Computed values

According to TASK, a Si vacancy near the relaxed Si₀.₅Ge₀.₅(001)/SiO₂ interface (1.8 Å into the Si0.5Ge0.5 from interface 2, at a site bonded to 1 Ge + 1 O + 2 Si) (remark: one site in one model; one charge is only metastable; the defect moves or rebonds away from this site; includes a wider rearrangement of the stack; not converged with the cell's size; the same calculation in HSE06 missed its lab check) has a thermodynamic charge-state transition energy (+1/0) from the valence band top of Si₀.₅Ge₀.₅ of -0.23 eV.